First-principles data

1. double perovskite BiNdSr$_2$O$_6$: r2SCAN average net Bader charge per Sr atom 1.62 e, average net Bader charge per Nd atom 2.18 e, average net Bader charge per Bi atom 2.58 e, average net Bader charge per O atom -1.33 e
2. Mg3Rh2Zn (Cmmm): r2SCAN plasma frequency ω$_p$ 5.09 eV, rms Fermi velocity ⟨v_F²⟩^(1/2) 5.27 ×10⁵ m/s, ρ$_{0λ}$ product 11.9 ×10⁻¹⁶ Ω m², minimum plasma frequency 4.24 eV, highest plasma frequency ω$_p$ in any direction 5.53 eV, electrical resistivity times electron mean free path (ρ·λ) for transport along the best axis 9.94 ×10⁻¹⁶ Ω m²
3. Al$_5$Ag (No. 123): r2SCAN L* 93, colour parameter a* -1, colour coordinate b* -3, chroma (C*$_{ab}$) 3
4. magnesium germanium nitride (No. 122): r2SCAN m$_e$* (DOS) 0.25 m_e, 300 K effective density of conduction-band states N$_C$ 3.2e+18 cm⁻³, gap to the next-higher conduction band 0.70 eV, hole effective mass m$_h$* 1.2 m_e, hole density-of-states effective mass 1.3 m_e, effective valence band density of states (300 K) 3.8e+19 cm⁻³
5. CuCs$_2$Br$_3$ (No. 15): r2SCAN+rVV10 m$_e$*[010] 0.34 m_e, electron effective mass along an axis tilted 5 degrees from [101] 0.36 m_e, electron effective mass along an axis tilted 5 degrees from [10−1] 0.42 m_e
6. filled skutterudite Ru$_4$SrP$_{12}$: r2SCAN electronic density of states at the Fermi level N(E$_F$) 0.21 per eV per atom
7. TaUO$_5$ (No. 17): HSE06 size of the largest magnetic moment inside any uranium atomic sphere 0.86 Bohr magnetons
8. TiCu2Zn4 (Cmmm): r2SCAN principal EFG component V$_{zz}$ at the Ti site -4.58 ×10²¹ V/m², (V$_{xx}$ − V$_{yy}$)/V$_{zz}$ at the Ti site 0.70, Ti quadrupolar coupling constant C$_Q$ (absolute value) 27.3 MHz, max. NQR freq. (Ti) 5.55 MHz, principal EFG component V$_{zz}$ at the Cu site 2.35 ×10²¹ V/m², (V$_{xx}$ − V$_{yy}$)/V$_{zz}$ at the Cu site 0.53
9. RhPt$_3$Se$_8$ (No. 166): r2SCAN+rVV10 reflectivity at 450 nm 47 %, reflectivity at 550 nm 45 %, reflectivity at 633 nm 42 %, reflectivity at 650 nm 42 %
10. Zn$_2$CuPd (No. 59): r2SCAN maximum ρλ over the transport axes 10.7 ×10⁻¹⁶ Ω m²
11. InCuIrZr (No. 216): r2SCAN bulk modulus B$_0$ 167 GPa
12. In$_5$Pt$_3$Y$_2$ (No. 36): r2SCAN maximum ρλ over the transport axes 75.3 ×10⁻¹⁶ Ω m²
13. CuTlAsCl$_6$ (No. 5): r2SCAN+rVV10 Cu-projected spin moment magnitude from a calculation with spin-orbit coupling 0.55 Bohr magnetons
14. silver hexafluorophosphate (No. 148): r2SCAN slope of E$_g$ versus pressure 14.2 meV/GPa, calculated bandgap volume deformation potential α$_V$ -0.29 eV, calculated volume deformation potential of the minimum direct band gap -0.26 eV, bulk modulus under hydrostatic loading 20.2 GPa
15. Co$_5$Fe$_{11}$ (No. 123): r2SCAN + spin-orbit coupling magnetic anisotropy energy density 0.11 MJ/m³, MAE 0.0078 meV per magnetic atom, μ₀H_a 0.11 T, magnetic hardness parameter √(K/(μ₀M_s²)) 0.15, upper limit of the energy product 208 kJ/m³, spin-only saturation magnetization μ₀M_s 2.48 T
16. PaCaNa$_2$F$_8$ (No. 119): r2SCAN protactinium 6d occupation number per atom 1.1, Pa 6d-band center vs. VBM (occupied states) -7.69 eV, protactinium 5f occupation number per atom 1.6, Pa 5f-band center vs. VBM (occupied states) -2.65 eV, fluorine 2p occupation number per atom 5.6, F 2p-band center vs. VBM (occupied states) -6.62 eV